{"compound": "ordered CuCoAs0.5Sb0.5", "space_group": "P4mm", "system": "uniaxial strain ∥ [110]: +1.5%", "method": "DFT-PBE", "average DOS within approximately ±0.2 eV of the Fermi level [states/eV per atom]": 0.754, "spin polarization P close to the Fermi level [%]": 21.01, "maximum atom-resolved spin moment [μB]": 0.296, "ΔE vs. the undeformed cell [meV per atom]": 0.994, "uniaxial stress σ (positive in tension) [GPa]": 1.624}
{"compound": "Ta2WCN2", "space_group": "Pm", "system": "uniaxial strain ∥ [001]: +1.2%", "method": "r²SCAN+rVV10", "average DOS within approximately ±0.2 eV of the Fermi level [states/eV per atom]": 0.132}
{"compound": "SnGe", "space_group": "R-3m", "system": "+3% biaxial strain in the (0001) plane, other dimensions held", "method": "DFT (LDA)", "average DOS within approximately ±0.2 eV of the Fermi level [states/eV per atom]": 0.155, "average Fermi velocity [10⁵ m/s]": 4.976, "ΔE vs. the undeformed cell [meV per atom]": 18.14, "average in-plane stress (σxx + σyy)/2 (tensile > 0) [GPa]": 3.248}
{"compound": "Ba2SiVS6", "space_group": "P-3m1", "system": "in the Ba2TiVS6 lattice", "method": "DFT (LDA)", "average DOS within approximately ±0.2 eV of the Fermi level [states/eV per atom]": 0.401}
{"compound": "orthorhombic PtSi", "system": "ε_biax = -3.6% in the (001) plane", "method": "DFT (LDA)", "average DOS within approximately ±0.2 eV of the Fermi level [states/eV per atom]": 0.273}
{"compound": "NbAl2", "space_group": "I4/mmm", "system": "at 3 GPa", "method": "DFT-r2SCAN", "average DOS within approximately ±0.2 eV of the Fermi level [states/eV per atom]": 0.593, "average Fermi velocity [10⁵ m/s]": 5.350}
{"compound": "ordered Hf0.25Zr0.25Ti0.5Si", "space_group": "Pm", "system": "(001)-plane biaxial strain: +3.6%, cell clamped out of plane", "method": "DFT-PBE", "average DOS within approximately ±0.2 eV of the Fermi level [states/eV per atom]": 0.321, "ΔE vs. the undeformed cell [meV per atom]": 42.45, "average in-plane stress (σxx + σyy)/2 (tensile > 0) [GPa]": 10.58}
{"compound": "ε1-Cu3Ge", "space_group": "Pmmn", "method": "DFT-PBEsol", "average DOS within approximately ±0.2 eV of the Fermi level [states/eV per atom]": 0.274}
{"compound": "AuTe2I", "space_group": "Pmma", "system": "+1.5% shear strain between [010] and [100]", "method": "DFT-PBE", "remark": "doubtful", "average DOS within approximately ±0.2 eV of the Fermi level [states/eV per atom]": 0.146}
{"compound": "Se", "space_group": "Pbam", "method": "r²SCAN+rVV10", "remark": "doubtful: it relaxed to a cell whose proportions differ from the given one's by over 8%", "average DOS within approximately ±0.2 eV of the Fermi level [states/eV per atom]": 0.519, "average Fermi velocity [10⁵ m/s]": 8.429, "relative energy vs. the C2/m polymorph [meV per atom]": -16.70}
{"compound": "HfNbRe2", "space_group": "C2/m", "system": "in the TaNbRe2 lattice", "method": "DFT-r2SCAN", "average DOS within approximately ±0.2 eV of the Fermi level [states/eV per atom]": 0.496, "average Fermi velocity [10⁵ m/s]": 6.306}
{"compound": "SrAl2Si2", "space_group": "P-3m1", "system": "at 6 GPa", "method": "PBE+D3", "average DOS within approximately ±0.2 eV of the Fermi level [states/eV per atom]": 0.131}
{"compound": "WC-type NbN", "system": "ε_biax = +2.4% in the (10-10) plane", "method": "DFT (LDA)", "average DOS within approximately ±0.2 eV of the Fermi level [states/eV per atom]": 0.095}
{"compound": "LiCuAsCl", "space_group": "Pmmn", "method": "PBE+D3", "average DOS within approximately ±0.2 eV of the Fermi level [states/eV per atom]": 0.218}
{"compound": "Zn3SeTe2", "space_group": "Immm", "method": "DFT-PBEsol", "average DOS within approximately ±0.2 eV of the Fermi level [states/eV per atom]": 0.371}
{"compound": "WMoIrPt", "space_group": "Pmm2", "system": "uniaxial strain ∥ [001]: +1%", "method": "SCAN", "average DOS within approximately ±0.2 eV of the Fermi level [states/eV per atom]": 0.432, "average Fermi velocity [10⁵ m/s]": 6.116, "ΔE vs. the undeformed cell [meV per atom]": 2.565, "uniaxial stress σ (positive in tension) [GPa]": 5.331}
{"compound": "BaPd2PAs", "space_group": "P4mm", "system": "+3% shear deformation between [001] and [100]", "method": "DFT-PBEsol", "average DOS within approximately ±0.2 eV of the Fermi level [states/eV per atom]": 0.394, "ΔE vs. the undeformed cell [meV per atom]": 1.602, "τ_shear [GPa]": 0.870}
{"compound": "Zr3N2", "space_group": "R-3c", "system": "-0.5% biaxial strain in the (10-10) plane", "method": "DFT-PBE", "average DOS within approximately ±0.2 eV of the Fermi level [states/eV per atom]": 0.408}
{"compound": "In5Bi3", "space_group": "R3m", "method": "DFT-PBE", "average DOS within approximately ±0.2 eV of the Fermi level [states/eV per atom]": 0.492}
{"compound": "CaAu2Si2", "space_group": "I4/mmm", "method": "SCAN", "average DOS within approximately ±0.2 eV of the Fermi level [states/eV per atom]": 0.278}
{"compound": "MgAl", "space_group": "R-3m", "system": "uniaxial strain ∥ [1-100]: +1.5%", "method": "DFT-PBEsol", "average DOS within approximately ±0.2 eV of the Fermi level [states/eV per atom]": 0.411, "average Fermi velocity [10⁵ m/s]": 11.81, "ΔE vs. the undeformed cell [meV per atom]": 1.062, "uniaxial stress σ (positive in tension) [GPa]": 1.267}
{"compound": "ZnScZr2", "space_group": "Pmm2", "system": "at 6 GPa", "method": "DFT-PBEsol", "average DOS within approximately ±0.2 eV of the Fermi level [states/eV per atom]": 0.990}
{"compound": "PbSi3C2Ge2", "space_group": "P3m1", "system": "at 4 GPa", "method": "DFT (LDA)", "remark": "doubtful: the k-mesh, or the interpolation on it, may be too coarse", "average DOS within approximately ±0.2 eV of the Fermi level [states/eV per atom]": 0.174}
{"compound": "ordered Si1.5Ge0.5C", "space_group": "I-4m2", "system": "uniaxial strain ∥ [110]: +1.6%", "method": "DFT-PBEsol", "average DOS within approximately ±0.2 eV of the Fermi level [states/eV per atom]": 0.200}